We ran r2SCAN on Ni₃Pd₄Cu₂ (C2/m, monoclinic) and found that its N(EF) is 0.76 per eV per atom. We ran r2SCAN on YPt₂Ge₃ (C2/m, monoclinic) and found that its N(EF) is 0.26 per eV per atom. We ran r2SCAN on Mg₅Ag₂Ga (Pbam, orthorhombic) and found that its N(EF) is 0.28 per eV per atom. When TiTaZn₂ (P4/mmm, tetragonal) is calculated with r2SCAN, the N(EF) is 0.43 per eV per atom. When CaAg₆Ge₂ (P4/mmm, tetragonal) is calculated with r2SCAN, the N(EF) is 0.31 per eV per atom. When Rh₂CuBi (Fm3̄m, cubic) is calculated with r2SCAN, the N(EF) is 0.76 per eV per atom. When HfTaMn₄ (P6̄m2, hexagonal) is calculated with r2SCAN, the N(EF) is 0.50 per eV per atom. We ran r2SCAN on Ba₃Mn₂S₇ (I4/mmm, tetragonal) and found that its N(EF) is 0.38 per eV per atom.